Q: What does r2SCAN+rVV10 give for the reaction Hf(NMe2)4 → C8H23HfN4* + H* (by C-H scission; Hf(NMe2)4 = tetrakis(dimethylamido)hafnium) at a full inhibitor layer of trimethoxy(propyl)silane (bound by Si(nPr)(OMe)3 → SiC5H13O2* + CH2O* + ½ H2; 2.0 per nm²) on clean W(110) surface (surface cell area 1.48 nm²) (remark: not checked against measurements; the inhibitors move aside, over an unknown barrier)?
A: The energy of the adsorbed products relative to the separated reactants is -0.39 eV.

Q: What does r2SCAN+rVV10 give for the reaction OH* + AcOH → OAc* + H2O (AcOH = acetic acid) on amorphous RuO2 film on Ru(0001) bearing 3.8 OH/nm² (model of the native oxide on Ru) (surface cell area 1.57 nm²) (remark: not checked against measurements; one patch of a glass that a learned potential made; the path is probably at a poor site)?
A: The energy of the adsorbed products relative to the separated reactants is -1.26 eV, the ΔEr for non-interacting reactants going to non-interacting products is -0.43 eV and the energy of desorption of the volatile product is 0.83 eV.

Task: estimate the r2SCAN+rVV10 result for the reaction O-H* + Zr(NMe2)4 → O-Zr(NMe2)3* + HNMe2 (Zr(NMe2)4 = tetrakis(dimethylamido)zirconium) on TiN(111) surface with a full O monolayer at bulk-continuation N sites, one in three O present as O-H (surface cell area 0.93 nm²) (remark: not checked against measurements).
Answer: ΔEr for non-interacting reactants going to non-interacting products -1.92 eV

Task: estimate the RPBE//rev-vdW-DF2 result for MoO2N* → MoO2* + N* on the Mo/N-terminated β-Mo2N(001) surface (remark: this method puts whole depositions too far uphill).
Answer: ΔrE for separately adsorbed species -0.40 eV

Q: What does rev-vdW-DF2 give for the reaction NiH(tmeda)Cl* + H* → Ni(tmeda)Cl* + H2* on Al/Ni-terminated NiAl(110) (tmeda: tetramethylethylenediamine) (remark: this method puts whole depositions too far uphill)?
A: The ΔrE for separately adsorbed species is 0.70 eV.

Task: estimate the HSE06-D3(BJ)//r2SCAN+rVV10 with a ωB97M-V cluster correction result for the reaction H* + H* → H2(g) (recombinative desorption) at the two atoms of one dimer (Si-H and Si-H) on H-covered Si(001)-2×1, with one Ge atom in the nearest like top site that isn't bonded to the site (2.36 nm² cell) (remark: not checked against measurements).
Answer: net reaction energy to the desorbed, separated products 2.30 eV, ΔEr to the adsorbed product state, prior to desorption 2.22 eV and energy required to desorb the gaseous product 0.08 eV

Task: estimate the RPBE//rev-vdW-DF2 result for the bond scission of adsorbed Al(C2H5)2(CH3) that gives Al(C2H5)(CH3)* and C2H5* on the Al-terminated (110) surface of Al3Ta (remark: this method puts whole depositions too far uphill).
Answer: ΔrE for separately adsorbed species -0.12 eV

Task: estimate the optB88-vdW//rev-vdW-DF2 result for the reaction Me-amd* → CH3NC(CH3)NCH2* + H* on Co/Si-terminated CoSi(100) (Me-amd: N,N'-dimethylacetamidinate) (remark: not checked against measurements).
Answer: ΔrE for separately adsorbed species 0.44 eV

Task: estimate the rev-vdW-DF2 result for the reaction CH3C(C)C(C)CH2* + O* → CH3C(C)C(C)CH* + OH* on Ru(10-11) (remark: not checked against measurements).
Answer: ΔrE for separately adsorbed species 0.60 eV

Q: What does optB88-vdW//rev-vdW-DF2 give for the reaction Ir(Cp)* → Ir* + (Cp)* on Ir(111) (remark: this method puts whole depositions too far uphill)?
A: The ΔrE for separately adsorbed species is 0.65 eV.

Q: What does r2SCAN+rVV10//rev-vdW-DF2 give for SiHF(a) → SiH(a) + F(a) on the Rh(111) facet (remark: not checked against measurements; the slab's lower magnetic state isn't used)?
A: The ΔrE for separately adsorbed species is 0.87 eV.

Q: What does RPBE//rev-vdW-DF2 give for the reaction BHCl* → BCl* + H* on Co(0001) (remark: not checked against measurements)?
A: The ΔrE for separately adsorbed species is -0.23 eV.

Task: estimate the r2SCAN+rVV10//rev-vdW-DF2 result for the reaction COH* → OH* + C* on Ni-terminated δ-Ni2Si(100) (axes b < a < c) (remark: not checked against measurements).
Answer: ΔrE for separately adsorbed species -0.58 eV

Task: estimate the rev-vdW-DF2 result for Al(CH3)Cl2(a) → Al(CH3)Cl(a) + Cl(a) on the Ni(111) facet (remark: this method puts whole depositions too far uphill; a bond is so stretched that an adsorbate may be little more than its pieces).
Answer: ΔrE for separately adsorbed species -0.17 eV

Task: estimate the optB88-vdW//r2SCAN+rVV10 result for the reaction O-H* + HfCl4 → O-HfCl3* + HCl at a full inhibitor layer of trimethoxy(propyl)silane (bound by Si(nPr)(OMe)3 + H* → SiC5H13O2* + CH4O; 2.8 per nm²), less one molecule per cell, on amorphous SiO2 with 4.1 OH/nm² (surface cell area 1.45 nm²) (remark: not checked against measurements; one patch of a glass that a learned potential made; the slab has a lower form).
Answer: energy of the adsorbed products relative to the separated reactants -1.29 eV

Q: What does RPBE//rev-vdW-DF2 give for the TaN(10-11) surface reaction Ta(NH3)F5* → Ta(NH3)F4* + F* (ε phase, N-terminated slab) (remark: this method puts whole depositions too far uphill)?
A: The ΔrE for separately adsorbed species is -1.06 eV.

Task: estimate the optB88-vdW//rev-vdW-DF2 result for *NbBr2 → *NbBr + *Br on NbSi2(10-12) (Si-terminated) (remark: this method puts whole depositions too far uphill; the surface itself rearranges).
Answer: ΔrE for separately adsorbed species -0.01 eV

Q: What does r2SCAN+rVV10//rev-vdW-DF2 give for the surface step CuI* + H* → Cu* + HI* on the Cu(111) surface (remark: this method puts whole depositions too far uphill)?
A: The ΔrE for separately adsorbed species is 1.99 eV.

Task: estimate the r2SCAN+rVV10//rev-vdW-DF2 result for AlF3(a) → AlF2(a) + F(a) on the Mo(321) facet (remark: this method puts whole depositions too far uphill).
Answer: ΔrE for separately adsorbed species -0.19 eV

Q: What does r2SCAN+rVV10 give for the reaction benzaldehyde → C7H6O* (in which the surface's Si-N bond parts) on NH2/NH-terminated amorphous Si3N4 (4.3 NH2/nm², 4.3 NH/nm²) (surface cell area 1.16 nm²) (remark: not checked against measurements; its edge-sharing tetrahedra may be unusually reactive; one patch of a glass that a learned potential made; the slab has a lower form)?
A: The annealed-surface reaction energy, separated reactants to adsorbed products is -1.45 eV.

Task: estimate the HSE06-D3(BJ)//r2SCAN+rVV10 result for the reaction SiH2(g) + H* → SiH3* (insertion in a surface bond) at a surface Si atom on H-covered Si(001)-2×1, strained by +3.0% in its plane (2.51 nm² cell) (remark: not checked against measurements; a structure isn't fully relaxed).
Answer: reaction energy ΔE, separated reactants → product -3.03 eV

Task: estimate the PBE0-D3(BJ) on r2SCAN+rVV10 geometries result for the reaction Zr-O + HF → Zr-F + H-O of one molecule with one Zr-O bond in vitreous Zr2Al2O7 (minimum from a search over such bonds) (remark: the same calculation in r2SCAN+rVV10 missed its lab check on reaction energies; a learned potential made the glass; the search is unsure in glasses with a metal).
Answer: energy of the product minus that of the free molecule plus the empty glass -1.31 eV

Task: estimate the r2SCAN+rVV10//rev-vdW-DF2 result for the bond scission of adsorbed SiF2CH3 that gives CH3* and SiF2* on the Si-terminated (111) surface of CoSi2 (remark: not checked against measurements).
Answer: ΔrE for separately adsorbed species 0.07 eV

Q: What does rev-vdW-DF2 give for the reaction Pt(acac)* → Pt* + acac* on Si-terminated PtSi(011) (axes b < a < c) (acac: acetylacetonate) (remark: this method puts whole depositions too far uphill)?
A: The ΔrE for separately adsorbed species is 0.43 eV.

Q: What does rev-vdW-DF2 give for the elementary step SiI3N(CH3)2* → N(CH3)2* + SiI3* over the Si termination of C49-TiSi2(021) indexed with a < c < b (remark: not checked against measurements; the surface itself rearranges; an adsorbate has partly split)?
A: The ΔrE for separately adsorbed species is -1.14 eV.

Q: What does rev-vdW-DF2 on r2SCAN+rVV10 geometries give for the reaction Ti-O + H2O → Ti-OH + H-O of one molecule with one Ti-O bond in amorphous SrTiO3 (at one 1.76 Å bond picked for a low transition state, with the attacked Ti bonded to 5 O, and the leaving O to 1 Ti and 2 Sr at angles of 96° and 141° to the bond) (remark: the same calculation in r2SCAN+rVV10 missed its lab check on reaction energies; a learned potential made the glass; other bonds change too; the search is unsure in glasses with a metal; the attacked bond doesn't fully break)?
A: The energy of the product minus that of the free molecule plus the empty glass is -0.84 eV.

Q: What does r2SCAN+rVV10 give for the reaction O-H* + Hf(MeCp)2Me(OMe) → O-Hf(MeCp)2Me* + MeOH (Hf(MeCp)2Me(OMe) = methoxo(methyl)bis(methylcyclopentadienyl)hafnium) at a full inhibitor layer of butanethiol (bound by BuSH + OH* → C4H9S* + H2O; 3.3 per nm²) on amorphous HfO2 with 6.7 OH/nm² (surface cell area 1.19 nm²) (remark: not checked against measurements; a surface atom is drawn up, over an unknown barrier; one patch of a glass that a learned potential made; other bonds change too; the separated products may be too high)?
A: The ΔEr for non-interacting reactants going to non-interacting products is 0.62 eV.

Q: What does r2SCAN+rVV10//rev-vdW-DF2 give for AlCl* → Al* + Cl* on Al3Sc(111) (Al/Sc termination) (remark: this method puts whole depositions too far uphill)?
A: The ΔrE for separately adsorbed species is -0.01 eV.

Q: What does r2SCAN+rVV10//rev-vdW-DF2 give for the reaction of adsorbed AlI with adsorbed H to give adsorbed Al and adsorbed HI on the Al/Co-terminated (110) surface of CoAl (remark: this method puts whole depositions too far uphill; the slab's lower magnetic state isn't used)?
A: The ΔrE for separately adsorbed species is 2.30 eV.

Task: estimate the r2SCAN+rVV10//rev-vdW-DF2 result for F atom transfer from adsorbed SiFI to the Si-terminated (112) surface of tetragonal MoSi2, leaving SiI* (remark: not checked against measurements; the surface itself rearranges).
Answer: ΔrE for separately adsorbed species -0.34 eV

Q: What does r2SCAN+rVV10 give for the reaction Al(CH3)2* → AlCH3* + CH3* (decomposition of an adsorbed fragment; the group's CH3 moves to a surface Ga atom that is three or more bonds from its site, and its Al atom bonds to a surface N atom that is two bonds from its site) at two bonded surface atoms (Ga-H and N-Al(CH3)2) on otherwise uncovered (10-10) surface of GaN (1.32 nm² supercell) (remark: not checked against measurements)?
A: The reaction energy is -0.55 eV.

Task: estimate the r2SCAN+rVV10 result for the reaction BuSH → SBu* + H* (by S-H scission; BuSH = butanethiol) on OH-terminated a-WO3 (4.1 OH/nm²) as a model for tungsten native oxide (surface cell area 1.46 nm²) (remark: not checked against measurements; one patch of a glass that a learned potential made).
Answer: energy of the adsorbed products relative to the separated reactants -0.39 eV